Simulation summary

At the r2SCAN level, O16SbScSn7Ti3 (C2/m, No. 12) shows a modulus of rigidity of 22 GPa and a tensile modulus of 60 GPa.
At the r2SCAN level, MgHfAs2 (P3m1) shows a modulus of rigidity of 20 GPa and a tensile modulus of 55 GPa.
At the r2SCAN level, half-Heusler NbRhSn shows a modulus of rigidity of 71 GPa and a tensile modulus of 186 GPa.
At the r2SCAN level, GaSeI (I41/a) shows a modulus of rigidity of 5 GPa and a tensile modulus of 12 GPa.
At the r2SCAN level, CoSnTe (Pbca, No. 61) shows a modulus of rigidity of 68 GPa and a tensile modulus of 164 GPa.
According to r2SCAN, Ba8O24Ta4Zr3 (I4/mmm, No. 139) has a modulus of rigidity of 88 GPa and a tensile modulus of 221 GPa.
At the r2SCAN level, B2BaHfO6 (R-3, No. 148) shows a modulus of rigidity of 43 GPa and a tensile modulus of 113 GPa.
At the r2SCAN level, AuReTiW (P4/nmm, No. 129) shows a modulus of rigidity of 93 GPa and a tensile modulus of 248 GPa.
At the r2SCAN level, Al4SiO8 (C2/m) shows a modulus of rigidity of 119 GPa and a tensile modulus of 300 GPa.
According to r2SCAN, CoRu7 (P-6m2) has a modulus of rigidity of 175 GPa and a tensile modulus of 442 GPa.
At the r2SCAN level, GaMgPt (F-43m, No. 216) shows a modulus of rigidity of 23 GPa and a tensile modulus of 65 GPa.
At the r2SCAN level, Al3Cu4Te7 (C2, No. 5) shows a modulus of rigidity of 22 GPa and a tensile modulus of 58 GPa.
According to r2SCAN, Ba4InNb2O12Zn (P4/mmm, No. 123) has a modulus of rigidity of 73 GPa and a tensile modulus of 186 GPa.
According to r2SCAN, K2Se6Ta3 (P-62m, No. 189) has a modulus of rigidity of 30 GPa and a tensile modulus of 77 GPa.
According to r2SCAN, Na25Nb7O32Zr (P1, No. 1) has a modulus of rigidity of 43 GPa and a tensile modulus of 109 GPa.
According to r2SCAN, Nb7Ni3O20 (P-1, No. 2) has a modulus of rigidity of 77 GPa and a tensile modulus of 202 GPa.
According to r2SCAN, BaCGe (Cmcm, No. 63) has a modulus of rigidity of 34 GPa and a tensile modulus of 84 GPa.
At the r2SCAN level, ordered BaSc2OsSn0.5Ge0.5 (P4/nmm, No. 129) shows a modulus of rigidity of 32 GPa and a tensile modulus of 80 GPa.
According to PBEsol, GeNiV6 (Pm-3, No. 200) has a modulus of rigidity of 93 GPa and a tensile modulus of 243 GPa.
At the r2SCAN level, La2Se4Sr (I-42d, No. 122) shows a modulus of rigidity of 31 GPa and a tensile modulus of 80 GPa.
At the r2SCAN level, ReV2 (P-3m1, No. 164) shows a modulus of rigidity of 100 GPa and a tensile modulus of 267 GPa.
At the r²SCAN+rVV10 level, InLaS3SeSr (Pmc21, No. 26) shows a modulus of rigidity of 28 GPa and a tensile modulus of 74 GPa.
According to r2SCAN, HfTiRu2 (Fm-3m) has a modulus of rigidity of 108 GPa and a tensile modulus of 277 GPa.
At the r2SCAN level, Ba2CaSnTe4 (R-3m, No. 166) shows a modulus of rigidity of 20 GPa and a tensile modulus of 51 GPa.